clean Mo(110), surface Mo atom (bonded to 10 Mo, and to W of the adsorbate; level with the adsorbate-free surface's top heavy atom; one of 2 alike) beside the adsorbed product of the step WF4* → WF3* + F* (earlier: WF6 dissociates at its bond to F, then the fragment gives F to the face), coverage 0.89 per nm² / RPBE ΔSCF on r2SCAN+rVV10 geometries (remark: its lab check passed, but had no case like this; the product may have lower forms) / EB(Mo 3d5/2) (EF = 0, calibrated to one experimental line): 227.55 eV / Mo 3d5/2 core-level shift with respect to the substrate line: -0.35 eV